[GGA-PBE] ScInAlN3 [#15]: directionally averaged hole effective mass (harmonic mean) = 0.553 m_e, total-energy difference E − E(ordered Imm2) = 1.428 meV atom⁻¹
[r²SCAN] ordered AlP0.5As0.25Sb0.25 [#25], biaxially strained by -1% in the (010) plane: directionally averaged hole effective mass (harmonic mean) = 0.364 m_e, elastic strain energy = 2.232 meV atom⁻¹, mean in-plane stress (negative in compression) = -1.594 GPa
[GGA-PBEsol] Mg4Hf2SiGeN8 [P1]: directionally averaged hole effective mass (harmonic mean) = 2.551 m_e
[r²SCAN] K2NiF4-type dicalcium silicate [#139], (110) plane strained biaxially by +2%, remaining dimensions unchanged (remark: doubtful): directionally averaged hole effective mass (harmonic mean) = 1.097 m_e
[GGA-PBE] YLuSe2F2 [#166]: directionally averaged hole effective mass (harmonic mean) = 0.416 m_e
[r²SCAN] ordered Mg0.125Cd0.5Zn0.375O [#6], +2.4% [001] uniaxial strain, lateral dimensions fixed: directionally averaged hole effective mass (harmonic mean) = 0.446 m_e, elastic strain energy = 3.941 meV atom⁻¹, tension-positive uniaxial stress = 3.933 GPa
[DFT-LDA] ZnN4H8Br2 [#12], biaxially strained by +1% in the (001) plane (remark: doubtful): directionally averaged hole effective mass (harmonic mean) = 1.341 m_e
[GGA-PBE] ordered Sc0.75In0.25N [#12], biaxially strained by -0.8% in the (100) plane: directionally averaged hole effective mass (harmonic mean) = 0.562 m_e, elastic strain energy = 2.253 meV atom⁻¹, mean in-plane stress (negative in compression) = -3.605 GPa
[GGA-PBE] LuYAl2O6 [#155], at p = 6 GPa: directionally averaged hole effective mass (harmonic mean) = 0.918 m_e
[GGA-PBEsol] InGaAl4N6 [P3m1], +1.6% biaxial strain in the (11-20) plane: directionally averaged hole effective mass (harmonic mean) = 0.714 m_e, elastic strain energy = 6.566 meV atom⁻¹, mean in-plane stress (negative in compression) = 5.854 GPa
[r²SCAN] Ba2PbTi3O9 [#164]: directionally averaged hole effective mass (harmonic mean) = 0.830 m_e
[optB88-vdW] ScTlS2 [#194]: directionally averaged hole effective mass (harmonic mean) = 0.342 m_e
[r2SCAN+D3(BJ)] orthorhombic silicon diselenide, (100) plane strained biaxially by +3%, remaining dimensions unchanged: directionally averaged hole effective mass (harmonic mean) = 1.375 m_e, elastic strain energy = 9.130 meV atom⁻¹, mean in-plane stress (negative in compression) = 1.706 GPa
[PBE+D3(BJ)] RbAgBr2 [#164]: directionally averaged hole effective mass (harmonic mean) = 1.151 m_e
[GGA-PBE] Pb2FeNbO6 [#25]: directionally averaged hole effective mass (harmonic mean) = 3.237 m_e
[GGA-PBEsol] GaFe3O6 [#146] (remark: doubtful): directionally averaged hole effective mass (harmonic mean) = 1.650 m_e